Computed values

With PBEsol, we obtain for a (1 1 0)-oriented surface of YLuS3 (Cmcm, #63) (7.1 Å film) a calculated Eg of 1.12 eV. With HSE06, we obtain for Cu3O2F2 (P2_1/c, #14) a calculated Eg of 3.19 eV.